Computed values

* La<sub>2</sub>Cu<sub>4</sub>AlGe<sub>3</sub> [P-4m2]: r2SCAN meta-GGA real dielectric function ε<sub>1</sub>(633 nm) 3.5, imaginary part of the dielectric constant at a wavelength of 633 nm 17
* Y<sub>2</sub>ZrPd<sub>3</sub>Al<sub>3</sub> [Amm2]: r2SCAN meta-GGA real dielectric function ε<sub>1</sub>(633 nm) 2.9, imaginary part of the dielectric constant at a wavelength of 633 nm 21